Calculated properties

According to RPBE, IrSi (space group Pnma) (MnP-type, b < a < c, uniaxial tension along [100], all other stress components relaxed) (remark: the same calculation in r2SCAN missed its lab check; the crystal gives way abruptly) has an ideal tensile strength (first maximum of the true stress) of 14.3 GPa.

According to DFT-HSE06, the (As_N + B_Ga) complex in wurtzite GaN (space group P63mc) (charge +1, spin 1/2, about Cs symmetry, nucleus: Ga with 3 N at 1.92 to 1.93 Å and 1 As at 2.31 Å, 2.31 Å from the atom with the most spin) (remark: the isotropic part lacks core polarization) has a gallium-69 hyperfine parameter along the principal axis of weakest coupling of -30.1 MHz, a gallium-69 hyperfine parameter along the principal axis of second-strongest coupling of -44.2 MHz and a principal value of A(⁶⁹Ga) with the greatest magnitude of -44.7 MHz.

According to r2SCAN+rVV10, MoO2Cl2 adsorbed on AlN(0001) with 3/4 ML F (three F per four top Al atoms) (molecularly adsorbed at 1.00 per nm²) (remark: the slab has an unscreened polarization field; a bond of the surface opens) has a d_min(Mo_ads-F_surf) of 2.27 Å, a d_min(O_ads-Al_surf) of 1.87 Å, a largest-magnitude change in Mo-O bond length on adsorption (signed) of 0.064 Å and a largest-magnitude change in Mo-Cl bond length on adsorption (signed) of -0.061 Å.

At the PBEsol on rescaled r2SCAN geometries level, a free-standing 1.14 nm diameter [110] nanowire of PtAl2 (space group Fm-3m) (25 atoms per repeat, as Al16Pt9) shows a N(E_F) of 0.608 states/(eV atom).